First-principles data

With PBEsol on r2SCAN+rVV10 geometries, we obtain for a shorted capacitor of tetragonal (P4mm) BaTiO3 (001) between RuO2-ended SrRuO3(001) electrodes (17 cation planes thick, ending in BaO, cubic perovskite SrRuO3 strained to fit the film, abrupt single-domain model, with Sr in place of all the outermost cations at its top interface, polarized toward the top interface) (remark: not checked against measurements; sensitive to spin; a band edge may be pinned at the Fermi level; sensitive to spin in the reference capacitor) a shift of the top interface's electron barrier from the stoichiometric interface's of 0.03 eV.

With PBEsol on r2SCAN+rVV10 geometries, we obtain for a zero-bias MIM junction of FE Hf$_{0.5}$Zr$_{0.5}$O$_2$(111) (Pca2_1) with Ru(0001) on both sides (6 cation planes thick, ordered alloy, hcp Ru strained to fit the film, abrupt single-domain model, polarization counted from cubic fluorite, with Al in place of all the outermost cations and 1/2 O removed for each outermost cation at its top interface, polarized away from the top interface) (remark: not checked against measurements) a shift of the top interface's electron barrier from the stoichiometric interface's of 0.11 eV.